Simulation summary

r2SCAN+D3(BJ) gives Mo4S7Se (space group Cm) a heat of formation of -1.0 eV atom⁻¹.

DFT-LDA gives Ni3RuGe2Si2 (space group No. 6) (remark: doubtful: it includes the strain energy of another functional's geometry) a heat of formation of -0.5 eV atom⁻¹.

PBE+U gives Cr3Cu2O7 (space group No. 11) a heat of formation of -1.7 eV atom⁻¹.

rev-vdW-DF2 predicts that α-GeTe has a heat of formation of -0.1 eV atom⁻¹. Experiment gives it a formation enthalpy of -32.64 kJ/mol (298 K).

MACE-MPA-0 (machine-learned potential) predicts that PtPdGeSi (space group Pmn21) has a heat of formation of -0.5 eV atom⁻¹.

DFT (r2SCAN) gives BeCd4Zn3Te8 (space group Pm) (remark: doubtful: it includes the strain energy of another functional's geometry) a heat of formation of -0.5 eV atom⁻¹.

DFT (PBE) predicts that AuSbO2 (space group P4mm) (remark: doubtful) has a heat of formation of -0.3 eV atom⁻¹.

PBE+U predicts that MnBa4O5 (space group No. 87) has a heat of formation of -2.6 eV atom⁻¹.

DFT (PBEsol) gives VTaNb2N4 (space group P4/mmm) a heat of formation of -1.2 eV atom⁻¹.

RPBE gives Zr3MoN4 (space group P-6m2) (remark: doubtful: it includes the strain energy of another functional's geometry) a heat of formation of -1.3 eV atom⁻¹.

DFT (PBEsol) predicts that Zn2Be2STe3 (space group No. 8) has a heat of formation of -0.5 eV atom⁻¹.

DFT (PBE) predicts that Ni2YB2C (space group No. 139) has a heat of formation of -0.5 eV atom⁻¹.

DFT (r2SCAN) gives Cs2GeF6 (space group No. 225) a heat of formation of -3.0 eV atom⁻¹.

SevenNet-0 (machine-learned potential) predicts that TaScN2F2 (space group No. 115) has a heat of formation of -2.2 eV atom⁻¹.

PBE+U predicts that VLa2NaO6 (space group No. 12) has a heat of formation of -3.2 eV atom⁻¹.

AM05 gives GeSc2Te4 (space group No. 119) (remark: doubtful: it includes the strain energy of another functional's geometry) a heat of formation of -0.8 eV atom⁻¹.

DFT (PBEsol) gives PbSnF2Cl2 (space group P4mm) (remark: doubtful: it includes the strain energy of another functional's geometry) a heat of formation of -1.7 eV atom⁻¹.

PBE+U predicts that PtMnBa3O6 (space group No. 167) has a heat of formation of -2.4 eV atom⁻¹.

DFT (PBE) gives a free-standing 2D crystal of AsSbSeTe2 a heat of formation of -0.1 eV atom⁻¹.

RPBE predicts that ZrTiO4 (space group No. 7) (remark: doubtful: it includes the strain energy of another functional's geometry) has a heat of formation of -3.0 eV atom⁻¹. In experiments on ZrTiO4 (Pbcn), the formation enthalpy is -2024.1 kJ/mol (298 K).

PET-OMAD-S (machine-learned potential) gives Zn2PbN2 (space group No. 164) a heat of formation of 0.3 eV atom⁻¹.

SevenNet-0 (machine-learned potential) gives Zn2CdP2 (space group No. 111) a heat of formation of 0.0 eV atom⁻¹.

DFT (PBEsol) predicts that InAu2 (space group No. 194) has a heat of formation of -0.1 eV atom⁻¹.

DFT-LDA gives HfN (space group No. 194) a heat of formation of -2.4 eV atom⁻¹. When HfN (Fm-3m) is measured, the formation enthalpy is -368.84 kJ/mol (298 K).